Simulation summary

| Crystal | Symmetry | Functional | Frequency of the lowest Γ-point optical mode (negative values denote imaginary frequencies) [cm⁻¹] |
|---|---|---|---|
| Sc6GaN7 | Immm, orthorhombic | SevenNet-0+D3(BJ) (machine-learned potential) | 107.9 |